Calculated properties

Ru(0001), with a quarter layer of O in hcp hollows (2×2), surface Ru atom (bonded to 9 Ru, and to O of the adsorbate; 1.2 Å below the adsorbate-free surface's top heavy atom; one of 3 alike) beside reacted MeSO3H (split into CH3O3S (on Ru) and H (on O)), coverage 0.99 per nm²; PBEsol ΔSCF on r2SCAN+rVV10 geometries (remark: its lab check passed, but had no case like this; other products may be lower); Ru 3d5/2 core-level binding energy (CLBE, Fermi-level reference, aligned to one measured peak): 279.93 eV; ruthenium 3d5/2 core-electron binding energy shift (ΔCEBE) from the same level in the substrate: -0.06 eV
bare RuAl(110), surface Ru atom (bonded to H, 6 Al and 4 Ru; 0.1 Å above the adsorbate-free surface's top heavy atom; one of 2 alike) beside reacted BuSH (split into C4H9S (on Ru) and H (on Ru)), coverage 1.00 per nm²; RPBE ΔSCF on r2SCAN+rVV10 geometries (remark: its lab check passed, but had no case like this; its calibration, in a metal, may not carry over; other products may be lower); Ru 3d5/2 core-level binding energy (CLBE, Fermi-level reference, aligned to one measured peak): 278.64 eV